Simulation summary

TiSiO<sub>4</sub> (Cmmm, orthorhombic); PBE; mean electron mass: 0.84 electron masses
YScAlN<sub>3</sub> (Imm2, orthorhombic); mBJ (remark: doubtful); mean electron mass: 0.40 electron masses
AlAsS<sub>2</sub>Se<sub>2</sub> (P-4, tetragonal), uniaxially strained by +1% along [110]; PBE+D3(BJ) (remark: doubtful: the differences between the cells may be largely numerical noise or rounding); mean electron mass: 0.74 electron masses
Ba4PbO5 (I4/mmm); PBE; mean electron mass: 0.29 electron masses
Zr<sub>3</sub>Ge<sub>3</sub>Si<sub>6</sub>N<sub>16</sub> (P1, triclinic); SCAN; mean electron mass: 0.52 electron masses
CaNb<sub>2</sub>O<sub>6</sub> (P4<sub>2</sub>/mnm, tetragonal), (001) plane strained biaxially by -1.2%; r2SCAN (remark: doubtful); mean electron mass: 1.24 electron masses
AgNO<sub>3</sub> (R-3c, rhombohedral); mBJ; mean electron mass: 4.24 electron masses
Na<sub>3</sub>SbO<sub>4</sub> (P-43n, cubic), (111) plane strained biaxially by +1%; PW91; mean electron mass: 0.43 electron masses
ZrS<sub>2</sub>O<sub>6</sub> (Pa-3, cubic); LDA; mean electron mass: 1.10 electron masses
CaVAsO6 (Cm); r2SCAN (remark: doubtful); mean electron mass: 4.61 electron masses
LuNbO<sub>4</sub> (P2<sub>1</sub>, monoclinic); PBE; mean electron mass: 1.68 electron masses
Li<sub>6</sub>TeO<sub>6</sub> (R-3, rhombohedral); GLLB-SC; mean electron mass: 0.89 electron masses
MgZn3SSe3 (Pm), +1% biaxial strain in the (001) plane; LDA; mean electron mass: 0.12 electron masses
HfZrSi2O8 (Amm2), at 3 GPa; rev-vdW-DF2; mean electron mass: 0.37 electron masses
Zn<sub>4</sub>GeSiO<sub>8</sub> (P3m1, trigonal); PBEsol; mean electron mass: 0.28 electron masses
Ca<sub>2</sub>LuTaO<sub>6</sub> (P4/mmm, tetragonal); r²SCAN+D3(BJ) (remark: doubtful); mean electron mass: 0.48 electron masses